Computed values

We ran r2SCAN+rVV10 on PdRhTe2 (P-3m1) and found that its D_calc is 9.08 g/cm³, its energy above the convex hull of competing phases is 165 meV atom⁻¹, its cohesive energy is 4.08 eV atom⁻¹ and its electronic density of states at the Fermi level N(EF) is 0.44 per eV per atom.

We ran r2SCAN+rVV10 on In₂HfCl₆ (#14) and found that its D_calc is 4.22 g/cm³, its energy above the convex hull of competing phases is -55 meV atom⁻¹ and its cohesive energy is 3.91 eV atom⁻¹.

When BaBe₂(BO₃)₂ (#2) is calculated with r²SCAN, the D_calc is 3.68 g/cm³, the energy above the convex hull of competing phases is 54 meV atom⁻¹ and the cohesive energy is 6.45 eV atom⁻¹.

When Li₃CrSb₂ (#122) is calculated with GGA-PBE, the D_calc is 3.95 g/cm³, the energy above the convex hull of competing phases is 155 meV atom⁻¹, the cohesive energy is 2.67 eV atom⁻¹ and the electronic density of states at the Fermi level N(EF) is 0.34 per eV per atom.